Simulation summary

r2SCAN gives an In atom (bonded to 4 O and 1 H; to 5 O without the defect; 1.90 Å from the defect) at interstitial H (charge -1; as H on metal; nearest metals In at 1.8 Å, In at 1.9 Å, Ga at 3.1 Å, Ga at 3.2 Å and Zn at 3.4 Å) in amorphous form of InGaZnO4 (remark: not checked against measurements; a learned potential made the glass; usually not the lowest form at this charge; includes a lasting rearrangement of the glass; without the cell's charged background, about 0.2 eV higher per unit of positive charge; with the core hole its sign may differ) an initial-state In 1s core-level binding energy shift relative to the In average in the defect-free film of 0.14 eV and an initial-state ΔBE(In 1s) vs. the same atom without the defect of 0.25 eV.
rev-vdW-DF2 on r2SCAN+rVV10 geometries gives the reaction Si-O + H2S → Si-SH + H-O of one molecule with one Si-O bond in amorphous SiO2 network (a single 1.64 Å bond, picked for its low product energy, between the attacked Si (bound to 4 O) and the leaving O (bound to 2 Si, bond angle 128°)) (remark: barely checked against measurements; a learned potential made the glass; probably about 0.2 eV too low, to judge by coupled cluster on molecules) a reaction barrier measured from the free molecule and the empty glass of 0.98 eV and an ETS − E(lowest state of the molecule beside the bond) of 1.28 eV.